According to binary-encounter-Bethe (BEB) theory on Hartree-Fock orbitals with an ωB97M-V threshold, gaseous C2H5Cl (name: chloroethane) (remark: not checked against measurements) has a Maxwellian electron-impact ionization rate coefficient at Te = 2 eV of 1.6e-16 m³/s, a Maxwellian electron-impact ionization rate coefficient at Te = 3 eV of 1.5e-15 m³/s, a Maxwellian electron-impact ionization rate coefficient at Te = 5 eV of 1.1e-14 m³/s and a Maxwellian electron-impact ionization rate coefficient at Te = 10 eV of 5.9e-14 m³/s.